DFT results

crystal & space group & method & per-atom electron population of the occupied O(2p) states & mean energy of the filled oxygen 2p states measured from the valence band edge [eV] \\
\hline
Ba$_{3}$U$_{2}$O$_{7}$ & No. 5 & r2SCAN+U & 4.9 & -4.61 \\